First-principles data

1. α-cristobalite SiO2(101) with 4.9 single silanols per nm², C atom (in a molecule with no bond to the surface; bonded to 3 H and C; one of 3 alike) of intact adsorbed NEt3, coverage 0.61 per nm²: r2SCAN on r2SCAN+rVV10 geometries ground-state QTAIM charge of C 0.00 e, Bader charge on core-ionised C, counting the hole's positive charge -1.09 e, Bader electrons gained by the adsorbate upon core-hole creation (overestimates the charge transfer) 0.05, range (max − min) of C 1s shifts over like atoms in the initial-state approximation 0.39 eV
2. bare Ru(0001), C atom (in C8H8O2Ru; bonded to O and Ru, and to 3 Ru of the surface; one of 2 alike) of reacted tricarbonyl(1,3-cyclohexadiene)ruthenium (split into C8H8O2Ru (on Ru) and CO (on Ru)), coverage 0.99 per nm²: r2SCAN on r2SCAN+rVV10 geometries (remark: other products may be lower) ground-state QTAIM charge of C 0.52 e, Bader charge on core-ionised C, counting the hole's positive charge -0.18 e, Bader electrons gained by the adsorbate upon core-hole creation (overestimates the charge transfer) 1.08